Computed values

We ran r²SCAN on TaRuSb (F-43m) (at 600 K) and found that its cubic forces at classical thermal displacements percent of harmonic is 16, its four phonon percent of heat carrying phonons scattering is 5 and its tunnelling percent of conductivity is 1.

We ran r2SCAN+rVV10 on Cu2InAlTe4 (I-4, tetragonal) (at 300 K) and found that its cubic forces at classical thermal displacements percent of harmonic is 21, its four phonon percent of heat carrying phonons scattering is 17 and its tunnelling percent of conductivity is 1.

We ran r²SCAN on CaYRh2Zn (Imm2, orthorhombic) (at 600 K) and found that its cubic forces at classical thermal displacements percent of harmonic is 29, its four phonon percent of heat carrying phonons scattering is 13 and its tunnelling percent of conductivity is 9.

When Sn3O4 (P42/mbc) (at 300 K) is calculated with r²SCAN, the cubic forces at classical thermal displacements percent of harmonic is 17, the four phonon percent of heat carrying phonons scattering is 8 and the tunnelling percent of conductivity is 5.